Computed values

reaction Ru(cymene)(tmm)* → Ru(cyclo[C(CH(CH3)2)CHCHC(CH2)CHCH])(tmm)* + H* on Ru(0001) precovered with 3.8 NH per nm², 1.59 nm² cell, cymene: p-cymene, tmm: trimethylenemethane by harmonic transition-state theory on RPBE//rev-vdW-DF2 (remark: may be too fast, as any rise to the separated fragments isn't counted; the reactant is unbound in this method, so this means little) -> log₁₀ of the forward rate constant kf (s⁻¹) at 200 °C 11.6, log₁₀ of the forward rate constant kf (s⁻¹) at 300 °C 11.9, log₁₀ of the forward rate constant kf (s⁻¹) at 400 °C 12.1
surface reaction CH₃OH(ads) → CH₃O(ads) + H(ads) on Ir(111) precovered with 1.9 ethylcyclopentadienyl groups per nm², simulation cell of 1.61 nm² in the surface plane by harmonic transition-state theory on r²SCAN+rVV10//rev-vdW-DF2 (remark: the same calculation in rev-vdW-DF2 missed its lab check on clean surfaces' barriers) -> log₁₀ of the forward rate constant kf (s⁻¹) at 200 °C 6.9, log₁₀ of the forward rate constant kf (s⁻¹) at 300 °C 7.7, log₁₀ of the forward rate constant kf (s⁻¹) at 400 °C 8.3, log₁₀(k_−1/s⁻¹), reverse step, per site with θ = 1 for each reacting adsorbate, T = 300 °C 8.9
reaction CH₃C(O)₂CHC(CH₃)O* + O* → CH₃C(O)₂CHC(CH₂)O* + OH* on the Rh(100) surface by harmonic transition-state theory on RPBE//rev-vdW-DF2 (remark: a lower path, on which other bonds change too, may exist) -> log10 of the forward rate constant in site⁻¹ s⁻¹ at 200 °C and unit coverages 1.9, log10 of the forward rate constant in site⁻¹ s⁻¹ at 300 °C and unit coverages 3.6, log10 of the forward rate constant in site⁻¹ s⁻¹ at 400 °C and unit coverages 4.8, log₁₀(k_−1/s⁻¹), reverse step, per site with θ = 1 for each reacting adsorbate, T = 300 °C 0.0
Mo(CH₂CHCHCH₂)₂* dissociation to Mo(CH₂CHCHCH₂)(CH₂CHCCH₂)* + H* at the (110) surface of molybdenum by harmonic transition-state theory on rev-vdW-DF2 (remark: this method missed its lab check on barriers) -> log₁₀ of the forward rate constant kf (s⁻¹) at 200 °C 8.1, log₁₀ of the forward rate constant kf (s⁻¹) at 300 °C 9.0, log₁₀ of the forward rate constant kf (s⁻¹) at 400 °C 9.6, log₁₀(k_−1/s⁻¹), reverse step, per site with θ = 1 for each reacting adsorbate, T = 300 °C 5.7
reaction HfH(NH2)CpCl2* → HfH(NH2)Cl2* + (Cp)* on Hf/N-terminated HfN(100) by harmonic transition-state theory on rev-vdW-DF2 (remark: this method missed its lab check on barriers) -> log₁₀ of the forward rate constant kf (s⁻¹) at 200 °C 4.3, log₁₀ of the forward rate constant kf (s⁻¹) at 300 °C 5.8, log₁₀ of the forward rate constant kf (s⁻¹) at 400 °C 6.8, log₁₀(k_−1/s⁻¹), reverse step, per site with θ = 1 for each reacting adsorbate, T = 300 °C 1.9